Calculated properties

a Si dangling bond (backed by two Si and one Ge) near the interface of HfO2/SiO2 on Si0.75Ge0.25(001) strained to Si, 0.4 Å into the Si0.75Ge0.25 from interface 1, the upper (001) face of Si0.75Ge0.25 against SiO2, total charge 0, reaction: Si-H + H′2 → Si-H′ + HH′ / r2SCAN+rVV10 (remark: one path at one site in one model; more than one step, with one saddle converged; the same calculation in HSE06 missed its lab check) / ΔE<sub>TS</sub> relative to a lone neutral passivated DB and H<sub>2</sub> gas 2.38 eV